Calculated properties

Formula & Symmetry & Functional & Result \\
\hline
Co3 Ga2 Nb1 & P4/mmm & r²SCAN & average QTAIM charge of Nb 0.87 e; average QTAIM charge of Co -0.45 e; average QTAIM charge of Ga 0.24 e \\
Ag4 Ga1 Sr1 & Cmmm & r²SCAN & average QTAIM charge of Sr 1.42 e; average QTAIM charge of Ag -0.35 e; average QTAIM charge of Ga 0.00 e \\
O12 Rb1 Se2 V3 & P6₃ & r²SCAN & average QTAIM charge of Rb 0.92 e; average QTAIM charge of V 2.32 e; average QTAIM charge of Se 2.15 e; average QTAIM charge of O -1.02 e \\
GdPdSb & P63mc & r²SCAN & average QTAIM charge of Gd 1.59 e; average QTAIM charge of Pd -0.86 e; average QTAIM charge of Sb -0.73 e \\
Sc2AsSe & P4/mmm & r²SCAN & average QTAIM charge of Sc 1.64 e; average QTAIM charge of As -1.79 e; average QTAIM charge of Se -1.49 e \\
Hf1 Ni1 Zn2 & Cmcm & r²SCAN & average QTAIM charge of Hf 1.54 e; average QTAIM charge of Ni -0.94 e; average QTAIM charge of Zn -0.30 e \\
Ta2 V1 W1 & Fm3̄m & r²SCAN & average QTAIM charge of Ta 0.39 e; average QTAIM charge of V 0.55 e; average QTAIM charge of W -1.33 e \\
ordered Cs₀.₂₅K₀.₇₅I & P2/c & r2SCAN+rVV10 & average QTAIM charge of Cs 0.80 e; average QTAIM charge of K 0.83 e; average QTAIM charge of I -0.83 e \\
Ag3 Pt1 Sn4 Sr2 & P4̄m2 & r²SCAN & average QTAIM charge of Sr 1.44 e; average QTAIM charge of Pt -1.19 e; average QTAIM charge of Ag -0.56 e; average QTAIM charge of Sn 0.00 e \\
ordered Mg₂.₅Zn₀.₅In & P6₃/mmc & r²SCAN & average QTAIM charge of Mg 1.38 e; average QTAIM charge of Zn -2.21 e; average QTAIM charge of In -2.35 e \\
B1 K2 Na1 P2 & C2/m & r2SCAN+rVV10 & average QTAIM charge of K 0.79 e; average QTAIM charge of Na 0.81 e; average QTAIM charge of B -1.10 e; average QTAIM charge of P -0.64 e \\
F1 O6 Pa1 Se2 & C2/c & r²SCAN & average QTAIM charge of Pa 3.17 e; average QTAIM charge of Se 2.19 e; average QTAIM charge of O -1.14 e; average QTAIM charge of F -0.70 e \\